First-principles data

[MS-PBEl] AlAsSiS [P3m1], sheet, 3 layers (remark: doubtful): ionization potential = 5.9 eV
[TASK] AlNbO4 [P2/c], (001) surface, 4.9 Å film: ionization potential = 7.0 eV
[DFT-PBEsol] Ag1 Se2 Y1 [P-3m1], (11-20)-oriented surface, t_film = 8.0 Å: ionization potential = 5.2 eV
[DFT (LDA)] Cd1 Pb2 S1 Te2 [P-3m1], (11-20)-oriented surface, t_film = 10.8 Å: ionization potential = 5.0 eV
[DFT-r2SCAN] O6 Sr2 Ti1 Zr1 [I4/m], (100)-oriented surface, t_film = 5.6 Å: ionization potential = 5.6 eV
[DFT-r2SCAN] Hg3 S1 Te2 [Imm2], (010)-oriented surface, t_film = 13.4 Å: ionization potential = 5.1 eV
[DFT-HSE06] Ag1 Cl6 Tl2 V1, slab model of the (10-10) surface, roughly 12 angstroms thick, using the ordered phase's crystallographic axes, outermost chlorine atoms replaced by bromine: ionization potential = 6.6 eV
[DFT-PBEsol] Ca2ZnNAs [P21/m], (010) surface, 7.6 Å film: ionization potential = 3.8 eV
[N12-SX] Cd2 Hg1 S3 [Cmc2₁], (010)-oriented surface, t_film = 10.8 Å: ionization potential = 6.2 eV
[HISS+SOC] Cs2 F6 Rb1 Sc1 [Fm-3m], (110)-oriented surface, t_film = 9.9 Å: ionization potential = 9.5 eV
[DFT-HSE06] InAl2P2As, (100) film, about 8 Å thick (on the ordered crystal's own axes): ionization potential = 5.9 eV
[HISS] Li2BaSrSb2 [P-3m1], (11-20) surface, 9.7 Å film: ionization potential = 3.8 eV
[DFT-HSE06] N2 S1 Th2 [P-3m1], (11-20)-oriented surface, t_film = 12.0 Å: ionization potential = 4.2 eV
[rMGGAC] Ac1 I1 Pt1, 2D slab: ionization potential = 4.8 eV
[DFT-PBEsol] Br5 P1 Rb2, slab model of the (100) surface, thickness ≈ 12 Å, indices referred to the ordered cell: ionization potential = 5.8 eV
[DFT-r2SCAN] Cd2 Pb4 S3 Se3 [C2/m], (010)-oriented surface, t_film = 18.5 Å: ionization potential = 4.5 eV